HSE gives Be on Al's site next to Zn on Al's site in wurtzite AlN (space group P63mc) (charge -1, spin 1/2, about Cs symmetry, nucleus: Be with 4 N at 1.80 to 1.84 Å, part of the defect, 1.81 Å from the atom with the most spin) an isotropic part of the beryllium-9 hyperfine coupling tensor of 4.04 MHz, a dipolar hyperfine coupling constant T of ⁹Be (A∥ = a_iso + 2T) of -0.87 MHz, a ⁹Be quadrupole coupling constant of 0.32 MHz, an asymmetry parameter η of 0.51, an atomic spin population (Voronoi partitioning) of -0.006 electrons and a local s-channel spin population (PAW-sphere projection) of -0.003 electrons.